First-principles data

LAK gives interstitial H in a stack of orthorhombic Hf0.5Zr0.5O2 between TiN(111) electrodes with 5.6 more O per nm² (at interface 2, 2.2 Å away from the last atomic plane of the electrode, 6.3×10¹³ cm⁻²) (remark: one site in one model) a number of Bader electrons that the electrode gains from the defect of -0.38 and a Bader charge of the H atom of -0.54 e. LAK gives H in place of O in the a-HfO₂ stack between TiN(001) electrodes, with an added 5.2 O/nm² (2.6 angstrom from the electrode's outer atomic plane at interface no. 1, bonding partners 1 Hf and 1 Ti, 8.6×10¹³ per square centimetre) (remark: one site in one model; the defect moves or rebonds away from this site) a number of Bader electrons that the electrode gains from the defect of 1.17 and a Bader charge of the H atom of 0.60 e. LAK gives V_O in an amorphous-HfO₂ stack between TaN(001) electrodes (2.1 angstrom from the electrode's outer atomic plane at interface no. 1, bonding partners 3 Hf and 1 Ta, 8.0×10¹³ per square centimetre) (remark: one site in one model) a number of Bader electrons that the electrode gains from the defect of 0.38. LAK predicts that an O vacancy in an Mo(110)–a-SiO₂–Mo(110) sandwich containing 1.8 surplus O atoms per nm² (interface 1, a-SiO₂ side, 3.6 Å from the electrode's surface plane, site bonded to 2 Si, 8.9×10¹³ /cm²) (remark: one site in one model) has a number of Bader electrons that the electrode gains from the defect of 0.01. HSE06 gives interstitial O in a stack of amorphous SiO2 between Ru(0001) electrodes with 1.1 more O per nm² (1.1 Å from the electrode's outer plane at interface 2, 10.5×10¹³ per cm²) (remark: one site in one model; run without spin) a number of Bader electrons that the electrode gains from the defect of -0.87 and a Bader charge of the O atom of -0.92 e.